Calculated properties

When a Zn atom (bonded to 4 O; 2.50 Å from the defect) at an O vacancy (charge +2; the missing O was bonded to 1 In and 3 Zn; nearest metals Zn at 2.2 Å, In at 2.3 Å, Zn at 2.3 Å, Zn at 2.5 Å and Zn at 3.3 Å) in a-In-Zn-O (cation ratio In:Zn = 1:5) is calculated with HSE06 on r2SCAN geometries (remark: such values missed their lab check; a learned potential made the glass; the sign means little, as η is near 1), the zinc-67 quadrupolar coupling C_Q is -16.4 MHz.
When a Zn atom (bonded to 4 O; 3.21 Å from the defect) at an O vacancy (charge +2; the missing O was bonded to 3 Zn; nearest metals Zn at 2.1 Å, Zn at 2.2 Å, Zn at 2.8 Å, Zn at 2.8 Å and Zn at 3.2 Å) in a-In-Zn-O (cation ratio In:Zn = 1:2) is calculated with HSE06 on r2SCAN geometries (remark: such values missed their lab check; a learned potential made the glass), the zinc-67 quadrupolar coupling C_Q is 26.1 MHz.
We ran r2SCAN with semicore states on a Zn atom (bonded to 4 O at 1.97 to 2.12 Å) in a-Ga-Zn-O (cation ratio Ga:Zn = 1:1) (quenched structure 8, no defects) (remark: such values missed their lab check; a learned potential made the glass; the sign means little, as η is near 1) and found that its zinc-67 quadrupolar coupling C_Q is 19.7 MHz.
We ran r2SCAN meta-GGA on a Zn atom (bonded to 4 O; 3.76 Å from the defect) at an O vacancy (charge 0; the missing O was bonded to 2 In, 1 Ga and 1 Zn; nearest metals Ga at 1.6 Å, In at 1.9 Å, Zn at 2.3 Å, In at 2.7 Å and Ga at 3.0 Å) in amorphous phase of In-Ga-Zn-O with 1:1:2 cation stoichiometry (remark: such values missed their lab check; a learned potential made the glass; includes a lasting rearrangement of the glass) and found that its zinc-67 quadrupolar coupling C_Q is -22.1 MHz and its asymmetry ηQ of the quadrupole coupling tensor is 0.55.
When a Zn atom (bonded to 4 O at 1.89 to 2.11 Å) in amorphous Ga-Zn oxide (Ga:Zn = 1:2) (defect-free, quenched sample 5) is calculated with LAK on r2SCAN geometries (remark: such values missed their lab check; a learned potential made the glass), the zinc-67 quadrupolar coupling C_Q is -24.3 MHz.
We ran r2SCAN meta-GGA on a Zn atom (bonded to 3 O; to 4 O without the defect; 1.44 Å from the defect) at an O vacancy (charge 0; the missing O was bonded to 2 In and 2 Zn; nearest metals Zn at 1.4 Å, Zn at 1.5 Å, In at 2.4 Å, In at 2.6 Å and Zn at 3.6 Å) in amorphous phase of In-Ga-Zn-O with 3:1:1 cation stoichiometry (remark: such values missed their lab check; a learned potential made the glass; the sign means little, as η is near 1) and found that its zinc-67 quadrupolar coupling C_Q is -17.8 MHz and its asymmetry ηQ of the quadrupole coupling tensor is 0.98.
When a Zn atom (bonded to 4 O; 3.85 Å from the defect) at interstitial H (charge +1; as a hydroxyl; nearest metals Zn at 2.5 Å, Zn at 2.5 Å, Zn at 2.6 Å, Ga at 3.1 Å and In at 3.6 Å) in amorphous In-Ga-Zn oxide (In:Ga:Zn = 1:3:6) is calculated with HSE06 on r2SCAN geometries (remark: such values missed their lab check; a learned potential made the glass; includes a lasting rearrangement of the glass), the zinc-67 quadrupolar coupling C_Q is 22.1 MHz.
We ran LAK on r2SCAN geometries on a Zn atom (bonded to 3 O at 1.86 to 1.98 Å) in amorphous In-Zn oxide (In:Zn = 1:3) (defect-free, quenched sample 7) (remark: such values missed their lab check; a learned potential made the glass) and found that its zinc-67 quadrupolar coupling C_Q is 45.3 MHz.
When a Zn atom (bonded to 4 O at 1.94 to 2.10 Å) in a-In-Zn-O (cation ratio In:Zn = 2:1) (quenched structure 3, no defects) is calculated with LAK on r2SCAN geometries (remark: such values missed their lab check; a learned potential made the glass), the zinc-67 quadrupolar coupling C_Q is 42.4 MHz.
When a Zn atom (bonded to 4 O at 1.95 to 2.02 Å) in amorphous phase of In-Ga-Zn-O with 2:1:3 cation stoichiometry (quenched structure 5, no defects) is calculated with r2SCAN with semicore states (remark: such values missed their lab check; a learned potential made the glass), the zinc-67 quadrupolar coupling C_Q is 20.5 MHz.
When a Zn atom (bonded to 4 O at 1.90 to 2.15 Å) in a-Ga-Zn-O (cation ratio Ga:Zn = 2:1) (quenched structure 3, no defects) is calculated with LAK on r2SCAN geometries (remark: such values missed their lab check; a learned potential made the glass; the sign means little, as η is near 1), the zinc-67 quadrupolar coupling C_Q is 21.4 MHz.
We ran r2SCAN meta-GGA on a Zn atom (bonded to 4 O; 3.18 Å from the defect) at an O vacancy holding one H (charge -1; as H on metal; the missing O was bonded to 3 In and 1 Ga; nearest metals In at 2.0 Å, Ga at 2.1 Å, In at 2.2 Å, In at 2.2 Å and Zn at 3.3 Å) in amorphous phase of In-Ga-Zn-O with 3:1:2 cation stoichiometry (remark: such values missed their lab check; a learned potential made the glass; it may ionize in a larger cell; metals trap two of the electrons, and in HSE06 such forms are almost never as stable as charge +1) and found that its zinc-67 quadrupolar coupling C_Q is 13.6 MHz and its asymmetry ηQ of the quadrupole coupling tensor is 0.51.
When a Zn atom (bonded to 4 O at 1.90 to 2.09 Å) in amorphous In-Ga-Zn oxide (In:Ga:Zn = 1:1:4) (defect-free, quenched sample 6) is calculated with r2SCAN with semicore states (remark: such values missed their lab check; a learned potential made the glass), the zinc-67 quadrupolar coupling C_Q is 42.8 MHz.
We ran r2SCAN meta-GGA on a Zn atom (neighbours O at 1.95, 1.98, 2.00 and 2.07 Å; nearest metal Zn at 2.68 Å; 2.52 Å from the defect) at interstitial H (charge +1; as a hydroxyl; nearest metals Zn at 2.5 Å, Zn at 2.6 Å, Zn at 2.6 Å, In at 2.6 Å and In at 2.8 Å) in a-In-Zn-O (cation ratio In:Zn = 1:1) (remark: such values missed their lab check; a learned potential made the glass) and found that its zinc-67 quadrupolar coupling C_Q is 25.3 MHz and its asymmetry ηQ of the quadrupole coupling tensor is 0.80.
We ran HSE06 on r2SCAN geometries on a Zn atom (bonded to 4 O; 3.99 Å from the defect) at two interstitial H from a split H2 (charge 0; as one H on metal and a hydroxyl; the metals nearest to either H are Zn at 1.6 Å, Ga at 2.4 Å, Zn at 2.5 Å, Ga at 2.6 Å and Zn at 2.7 Å) in amorphous InGaZnO4 of low density (5.53 g/cm³) (remark: such values missed their lab check; a learned potential made the glass) and found that its zinc-67 quadrupolar coupling C_Q is -21.7 MHz.
When a Zn atom (bonded to 5 O; to 4 O without the defect; 3.28 Å from the defect) at interstitial H (charge -1; as H on metal; nearest metals Ga at 1.5 Å, Ga at 2.4 Å, Ga at 2.6 Å, Ga at 3.0 Å and Ga at 3.1 Å) in a-Ga-Zn-O (cation ratio Ga:Zn = 5:1) is calculated with HSE06 on r2SCAN geometries (remark: such values missed their lab check; a learned potential made the glass; usually not the lowest form at this charge), the zinc-67 quadrupolar coupling C_Q is 13.6 MHz.
We ran r2SCAN meta-GGA on a Zn atom (bonded to 4 O; 3.83 Å from the defect) at interstitial H (charge +1; as a hydroxyl; nearest metals Zn at 2.4 Å, Ga at 2.6 Å, Zn at 2.6 Å, Zn at 2.7 Å and In at 2.8 Å) in amorphous phase of In-Ga-Zn-O with 5:1:6 cation stoichiometry (remark: such values missed their lab check; a learned potential made the glass) and found that its zinc-67 quadrupolar coupling C_Q is 9.8 MHz and its asymmetry ηQ of the quadrupole coupling tensor is 0.24.
We ran LAK on r2SCAN geometries on a Zn atom (bonded to 4 O; 3.91 Å from the defect) at an O vacancy (charge 0; the missing O was bonded to 1 In and 2 Ga; nearest metals Ga at 1.7 Å, Ga at 1.8 Å, In at 2.6 Å, In at 3.2 Å and Zn at 3.5 Å) in amorphous phase of In-Ga-Zn-O with 2:3:1 cation stoichiometry (remark: such values missed their lab check; a learned potential made the glass) and found that its zinc-67 quadrupolar coupling C_Q is 38.4 MHz.
We ran LAK on r2SCAN geometries on a Zn atom (bonded to 4 O at 1.93 to 2.04 Å) in amorphous Ga-Zn oxide (Ga:Zn = 1:5) (defect-free, quenched sample 6) (remark: such values missed their lab check; a learned potential made the glass) and found that its zinc-67 quadrupolar coupling C_Q is 20.9 MHz.
We ran r2SCAN meta-GGA on a Zn atom (bonded to 4 O; 3.16 Å from the defect) at interstitial H (charge -1; as H on metal; nearest metals Zn at 1.7 Å, In at 2.0 Å, Zn at 2.5 Å, Zn at 3.2 Å and In at 3.3 Å) in amorphous In-Zn oxide (In:Zn = 5:1) (remark: such values missed their lab check; a learned potential made the glass; usually not the lowest form at this charge) and found that its zinc-67 quadrupolar coupling C_Q is -10.3 MHz and its asymmetry ηQ of the quadrupole coupling tensor is 0.70.
We ran HSE06 on r2SCAN geometries on a Zn atom (bonded to 4 O; 2.92 Å from the defect) at an O vacancy (charge +2; the missing O was bonded to 1 In, 2 Ga and 1 Zn; nearest metals In at 1.9 Å, Ga at 2.2 Å, Zn at 2.2 Å, Ga at 2.3 Å and Zn at 2.9 Å) in amorphous phase of In-Ga-Zn-O with 2:1:1 cation stoichiometry (remark: such values missed their lab check; a learned potential made the glass) and found that its zinc-67 quadrupolar coupling C_Q is 23.3 MHz.